compound, theory, remark, result
amorphous Ge21.5Ga14S52.2Se12.3, r2SCAN+D3, a learned potential made the glass, per-atom formation energy -0.396 eV per atom
a-Si0.77Ca0.09B0.08Zr0.06O0.31N1.04, r2SCAN+rVV10, a learned potential made the glass, ρ 3.077 g/cm³; Young's modulus of elasticity 185 GPa; average number of nearest neighbors per cation 4.27; avg. bond length 1.853 Å; energy of formation ΔE_f -1.53 eV per atom
amorphous 66SiO2–34BaO (mol%), DFT-r2SCAN, a learned potential made the glass, ε(0) 8.33
amorphous Si58B28Li14 oxide, r2SCAN with HSE06's shift, a learned potential made the glass, computed Tauc optical gap 7.52 eV; n(633 nm) 1.466
amorphous As24Sb24Te29Se23, r2SCAN with HSE06's shift, a learned potential made the glass, n(1550 nm) 4.106
amorphous Si64Ta36 oxynitride with 34% N, DFT-r2SCAN, a learned potential made the glass, per-atom formation energy -2.189 eV per atom
amorphous 84.6SiO2–9.9Al2O3–5.5BaO (mol%), r2SCAN+rVV10, a learned potential made the glass, ρ 2.465 g/cm³; Young's modulus of elasticity 64.2 GPa; average number of nearest neighbors per cation 4.17; avg. bond length 1.750 Å; energy of formation ΔE_f -3.01 eV per atom
amorphous 76HfO2–24SrO (mol%), DFT-r2SCAN, a learned potential made the glass, ε(0) 17.3
amorphous Fe61Co19B15W5, DFT-r2SCAN, a learned potential made the glass, ρ 8.472 g/cm³; average atomic coordination 12.4; avg. bond length 2.507 Å; energy of formation ΔE_f 0.0819 eV per atom
amorphous As24Sb7Se69, DFT-r2SCAN, a learned potential made the glass, ε(0) 13.8
amorphous Si0.61Y0.39O0.688N0.745, r2SCAN with HSE06's shift, a learned potential made the glass, computed Tauc optical gap 4.46 eV; n(633 nm) 1.982
amorphous Sb19Ge8S55Te18, r2SCAN with HSE06's shift, a learned potential made the glass, n(1550 nm) 2.842
amorphous 75.8ZrO2–24.2Al2O3 (mol%), r2SCAN+rVV10, a learned potential made the glass, ρ 4.779 g/cm³; Young's modulus of elasticity 150 GPa; average number of nearest neighbors per cation 5.82; avg. bond length 2.036 Å; energy of formation ΔE_f -3.50 eV per atom
amorphous Ge25Sb14Se55Te6, r2SCAN with HSE06's shift, "a learned potential made the glass; this method failed a lab check: Tauc gap, between like materials", computed Tauc optical gap 1.32 eV
amorphous 60MgO–40SiO2 (mol%), a learned potential, -, ρ 2.731 g/cm³; atomic number density 81.86 atoms/nm³; coordination number averaged over all cations 4.508
amorphous Al75Sc25 oxynitride with 8% N, r2SCAN+rVV10, a learned potential made the glass, ρ 3.262 g/cm³; Young's modulus of elasticity 154 GPa; average number of nearest neighbors per cation 4.76; avg. bond length 1.902 Å; energy of formation ΔE_f -3.20 eV per atom
amorphous 51.3HfO2–46.2MgO–2.6Nb2O5 (mol%), r2SCAN with HSE06's shift, a learned potential made the glass, computed Tauc optical gap 4.79 eV; n(633 nm) 1.960
amorphous Ge34As30Te36, r2SCAN+rVV10, a learned potential made the glass, ρ 5.248 g/cm³; Young's modulus of elasticity 28.7 GPa; average atomic coordination 2.99; avg. bond length 2.593 Å; energy of formation ΔE_f 0.0849 eV per atom
amorphous 58HfO2–34TiO2–8SrO (mol%), r2SCAN+rVV10, a learned potential made the glass, ρ 7.214 g/cm³; Young's modulus of elasticity 123 GPa; average number of nearest neighbors per cation 6.17; avg. bond length 2.102 Å; energy of formation ΔE_f -3.57 eV per atom
amorphous Al87La13 oxide, DFT-r2SCAN, a learned potential made the glass, ε(0) 10.8
amorphous Fe68Zr20P12, DFT-r2SCAN, a learned potential made the glass, ρ 7.089 g/cm³; average atomic coordination 12.2; avg. bond length 2.702 Å; energy of formation ΔE_f -0.168 eV per atom
amorphous Sb52Te48, r2SCAN with HSE06's shift, a learned potential made the glass, n(1550 nm) 5.627
amorphous Zr52Al48 oxide, r2SCAN with HSE06's shift, a learned potential made the glass, computed Tauc optical gap 5.26 eV; n(633 nm) 1.986
amorphous 52GeO2–30ZrO2–18HfO2 (mol%), r2SCAN with HSE06's shift, a learned potential made the glass, computed Tauc optical gap 5.05 eV; n(633 nm) 1.950
amorphous 75.7TiO2–18.3Ta2O5–5.9SiO2 (mol%), DFT-r2SCAN, a learned potential made the glass, ε(0) 22.5
amorphous Zn42In38Si20 oxide, DFT-r2SCAN, a learned potential made the glass, ε(0) 12.4
amorphous Fe79B16Zr5, DFT-r2SCAN, a learned potential made the glass, ρ 7.362 g/cm³; avg. bond length 2.520 Å; energy of formation ΔE_f 0.0304 eV per atom
amorphous 61.2HfO2–25Al2O3–13.7ZnO (mol%), r2SCAN+rVV10, a learned potential made the glass, ρ 7.066 g/cm³; Young's modulus of elasticity 151 GPa; average number of nearest neighbors per cation 5.55; avg. bond length 2.003 Å; energy of formation ΔE_f -3.35 eV per atom
amorphous Hf56Zr39Ti5 oxide, DFT-r2SCAN, a learned potential made the glass, ε(0) 20.7
amorphous Zn80Mg11Ga9 oxide, r2SCAN with HSE06's shift, a learned potential made the glass, n(633 nm) 2.000
amorphous As38Ge25Se37, DFT-r2SCAN, a learned potential made the glass, ε(0) 12.9
amorphous Ni55P23Si22, DFT-r2SCAN, a learned potential made the glass, ρ 6.229 g/cm³; average atomic coordination 9.48; avg. bond length 2.435 Å; energy of formation ΔE_f -0.340 eV per atom